Simulation summary

With PET-OMat-S (machine-learned potential), we obtain for tetragonal MgPt2Ga [I4/mmm] a lowest ω_opt(Γ) (< 0 if imaginary) of 61.43 cm^-1.